formula & symmetry & functional & remark & B0 [GPa] \\
\hline
SrCaIn2Al2Se8 & P422, no. 89 & PET-MAD-S 1.6+D3(BJ) (machine-learned potential) & - & 35 \\
Sr3RhIn3Sn2 & P-62m, no. 189 & SevenNet-l3i5 (machine-learned potential) & - & 36 \\
Sr2Au3Zn4Sn & P-4m2, no. 115 & PBEsol & - & 69 \\
Ge3SiC & Cm & MACE-MPA-0 (machine-learned potential) & - & 105 \\
Ba2InO4 & I4/mmm, no. 139 & PBEsol & - & 93 \\
MgTaOs2 & P4/mmm & HSE06 & - & 216 \\
Al3BAs3P & Cm, no. 8 & PET-MAD-S 1.6 (machine-learned potential) & - & 81 \\
Rb2SbSnH & P2_1/m, no. 11 & PET-OMat-S (machine-learned potential) & - & 15 \\
BeHg4Se5 & I-4, no. 82 & PBEsol & - & 56 \\
Pd9NiSn2 & P4/mmm, no. 123 & r²SCAN & not the ground state; doubtful & 174 \\
Pd4CuAgSn8 & C2/m, no. 12 & PET-OMAD-S (machine-learned potential) & - & 88 \\
SrLaCu2Sb2 & P-3m1, no. 164 & MACE-MPA-0 (machine-learned potential) & - & 52 \\